1. rhombohedral Ca1 Cl1 N1 Sr1 [R3m]: r²SCAN lowest optical phonon at the zone centre (negative if imaginary) 117.5 cm⁻¹, mean electronic relative permittivity 4.313, long-wavelength refractive index (mean over directions) 2.077
2. tetragonal Cu1 La2 Li1 O2 S2 [P-4m2], +1.6% biaxial strain in the (100) plane: GGA-PBEsol lowest optical phonon at the zone centre (negative if imaginary) 64.14 cm⁻¹, mean electronic relative permittivity 6.505, long-wavelength refractive index (mean over directions) 2.550
3. rhombohedral Sb2Te3 [R-3m], +3.6% shear strain between [11-20] and [0001]: MACE-MPA-0+D3(BJ) (machine-learned potential) lowest optical phonon at the zone centre (negative if imaginary) 51.91 cm⁻¹
4. Zr2Ti3WC6 [P4/mmm]: GGA-PBEsol lowest optical phonon at the zone centre (negative if imaginary) 97.47 cm⁻¹
5. trigonal Se1 Te3 Ti1 Zr1 [P3m1], on the lattice of TiMoSeTe3: r2SCAN+rVV10 lowest optical phonon at the zone centre (negative if imaginary) 22.32 cm⁻¹
6. tetragonal Cd1 Cu2 Mg2 [I4/mmm]: MACE-MPA-0 (machine-learned potential) lowest optical phonon at the zone centre (negative if imaginary) 52.57 cm⁻¹
7. tetragonal Ag2 Ge1 Te4 Zn1 [I-4]: PET-OMat-S (machine-learned potential) lowest optical phonon at the zone centre (negative if imaginary) 26.53 cm⁻¹
8. orthorhombic Ca2 P1 Sb2 [Immm]: GGA-PBEsol lowest optical phonon at the zone centre (negative if imaginary) 70.54 cm⁻¹